{"formula": "Y₆TeO₁₂", "sg": "R3̄", "xc": "HSE06 hybrid DFT", "energy of formation [eV per atom]": -3.25}